Simulation summary

compound & symmetry & case & method & remark & result \\
\hline
ZrWO5 & Pm & +2% biaxial strain in the (001) plane & DFT-PBEsol & doubtful & mean electron effective mass 0.67 electron masses \\
PdNiSn2 & P-3m1 & - & SevenNet-0 (machine-learned potential) & - & formation energy -0.40 eV per atom \\
L11 PtCu & R-3m & - & DFT-PBEsol & - & volume 13.4 Å³ per atom \\
cubic SrTiO3 & Pm-3m & +1.5% biaxial strain in the (001) plane & PET-MAD-S 1.6 (machine-learned potential) & - & energy relative to the unstrained cell 5.862 meV/atom; mean in-plane stress, positive in tension 5.128 GPa \\